Relaxed structures from a DFT study of the aqueous cleavage of the Si-O bond of Si(OSiH3)(OH)2-OSiH3 (a cluster model of SiO2) by OH⁻; 2 further explicit waters

They can include metastable forms and fragments. Learned potentials proposed many of the starting structures.

The reactants' complex (13 H, 7 O and 3 Si atoms, charge -1, singlet), relaxed in B3LYP-D4 in a continuum of water:
23
pbc="F F F"
O 0.042 1.942 -1.341
Si -0.127 0.955 -0.034
O -1.434 0.061 -0.033
O -0.021 1.975 1.259
Si 0.858 2.147 2.636
O 1.244 0.015 0.059
Si 1.633 -1.572 0.22
O -1.942 -1.237 2.221
O -1.783 -1.365 -2.195
O -0.531 0.573 -3.654
H -0.136 1.512 -2.214
H -1.742 -0.751 1.364
H 0.94 0.861 3.374
H 0.186 3.159 3.485
H 2.235 2.608 2.324
H 3.111 -1.679 0.266
H 1.064 -2.132 1.473
H 1.121 -2.362 -0.928
H -1.122 -1.708 2.427
H -1.234 -2.157 -2.099
H -1.662 -0.854 -1.328
H 0.273 0.215 -4.06
H -0.972 -0.206 -3.223

The products' complex (13 H, 7 O and 3 Si atoms, charge -1, singlet), relaxed in B3LYP-D4 in a continuum of water:
23
pbc="F F F"
O -0.848 1.742 -0.231
Si -0.394 0.889 1.095
O -1.594 -0.095 1.621
O -0.129 1.956 2.294
Si 0.037 3.543 2.693
O 0.595 -1.663 -1.087
Si 1.655 -2.765 -1.608
O -0.42 0.314 -2.485
O 0.978 0.052 0.815
O -1.723 -2.255 -0.002
H -0.713 1.294 -1.109
H 0.27 0.697 -3.046
H -1.245 4.259 2.485
H 0.421 3.614 4.121
H 1.091 4.176 1.862
H 2.018 -2.572 -3.046
H 2.938 -2.729 -0.84
H 1.13 -4.16 -1.489
H 0.011 -0.477 -2.035
H 0.909 -0.651 0.083
H -0.847 -2.094 -0.473
H -1.74 -0.91 1.069
H -2.401 -2.168 -0.688

An intermediate (13 H, 7 O and 3 Si atoms, charge -1, singlet), relaxed in B3LYP-D4 in a continuum of water:
23
pbc="F F F"
O 1.228 0.703 0.89
Si -0.385 0.373 0.514
O -1.519 1.617 0.362
O -0.024 0.529 -1.224
Si -0.955 1.064 -2.456
O -0.746 0.196 2.236
Si 0.115 0.375 3.602
O -0.892 -1.223 0.232
O 2.123 -0.862 -2.175
O 0.154 -2.887 -1.695
H 1.765 0.916 0.115
H -1.97 1.797 1.199
H -0.321 0.618 -3.726
H -2.334 0.511 -2.415
H -1.05 2.547 -2.501
H 0.668 1.748 3.766
H 1.25 -0.584 3.706
H -0.787 0.119 4.759
H -1.147 -1.663 1.055
H 2.781 -0.913 -1.467
H 1.389 -0.313 -1.799
H -0.262 -2.321 -1.003
H 0.921 -2.347 -1.975
